Simulation summary

compound; space group; system; theory; computed band-gap energy [eV]
YSc4In3N8; Pm; +1% biaxial strain in the (001) plane; HSE06 hybrid DFT; 2.29
N3 Ta1 V2; P-6m2, hexagonal; on the lattice of TaNb2N3; rSCAN; 0.00